Simulation summary

[GFN1-xTB (tight binding)] wurtzite BP, -1.2% [0001] uniaxial strain: total energy per atom referenced to zero strain = 2.255 meV/atom, axial stress under uniaxial loading (tensile positive) = -5.088 GPa